gas-phase conversion of SnCl4 to SnBrCl3 via protonolysis by HBr with release of HCl / ωB97X-D3(BJ) / interatomic distance R(Sn-Br) of the newly created bond in the first product: 2.41 Å / Mayer's bond order for the new tin-bromine bond in the first-listed product: 1.06 / Hirshfeld atomic charge of tin in product 1: 0.53 e / length of the newly formed H–Cl bond in the second product: 1.28 Å / second-product Mayer bond order for the newly created H–Cl bond: 0.99